First-principles data

[SevenNet-l3i5 (machine-learned potential)] In6AlSb7 (space group R3): bulk modulus B = 38 GPa